Simulation summary

crystal; system; method; remark; result
CH_ads + O_ads → OH_ads + C_ads on the (111) surface of iridium; -; harmonic transition-state theory on rev-vdW-DF2; this method missed its lab check on barriers; "log10 k_fwd (s⁻¹ per site, unit coverages) at 200 °C -6.2; log10 k_fwd (s⁻¹ per site, unit coverages) at 300 °C -2.8; log10 k_fwd (s⁻¹ per site, unit coverages) at 400 °C -0.4; log10 of the site-normalized backward rate constant in s⁻¹ at unit coverages, 300 °C 3.5"
the Σ99 (557)[1-10] symmetric tilt grain boundary in diamond-cubic C; -; DFT-r2SCAN; "from thin grains and few k-points, so it can be tenths of an eV off; a lower structure may exist; the cell has a built-in field"; "highest occupied level vs. bulk VBM -0.27 eV; lowest empty level relative to the bottom of the bulk conduction band -0.23 eV"
P21/c Hf0.5Zr0.5O2; polar-phase (111) in-plane lattice, ε_∥ = -1%, this phase in its lowest-energy epitaxial orientation, single quasirandom Hf16Zr16O64 supercell; HSE06 on r2SCAN+rVV10 geometries; "not checked against measurements; the monoclinic phase is strongly distorted"; "highest occupied electronic level measured from that of the polar Pca2_1 film, with energies lined up at the anions -0.18 eV; CBM relative to the polar Pca21 film's CBM, anion-aligned 0.05 eV"
dissociative attachment (e + Nb(OH) → OH⁻ + Nb, gas phase); -; PBE0-D3(BJ)//ωB97X-D3(BJ); not checked against measurements; E_th (thermochemical, 0 K) 3.01 eV
the gas-phase dissociative electron attachment e⁻ + ZrI3 → ZrI2 + I⁻; -; ωB97M-V//ωB97X-D3(BJ); not checked against measurements; E_th (thermochemical, 0 K) 0.67 eV
pristine NiAl (110) facet; C atom (bonded to 3 F and C) of intact adsorbed CF3COOH, adsorbate coverage of 1.08 per nm²; r2SCAN on r2SCAN+rVV10 geometries; -; "Bader effective charge of carbon in the ground state 1.82 e; atoms-in-molecules (AIM) charge on C with the core vacancy present and its charge counted 0.86 e; adsorbate's uptake of Bader electrons in response to core ionisation (overstates the charge transfer) 0.51"
one Cu atom on free-standing graphene with a Stone-Wales defect; -; RPBE on r2SCAN+rVV10 geometries; the same calculation in r2SCAN+rVV10 missed its lab check; "binding strength at the deepest site, measured from the isolated atom (positive if bound) 0.35 eV; saddle-point energy for passing through, measured from the free-atom limit 4.37 eV; most favorable site energy, adatom on the perfect sheet as reference -0.45 eV; energy at the through-sheet saddle point with respect to an adatom on the defect-free sheet 4.27 eV"
Al at the Σ5 symmetric tilt grain boundary on the (210) plane with [001] tilt axis in fcc Cu; one solute per 0.86 nm² of boundary area; DFT-r2SCAN; only its sign was checked against measurements; "Rice-Wang embrittlement energy per solute atom, signed negative for embrittlers and positive for cohesion enhancers, solute at its lowest-energy site on either fracture surface 0.06 eV; areal change in separation energy caused by the solute, for the most favorable site on either fracture surface 0.01 J/m^2"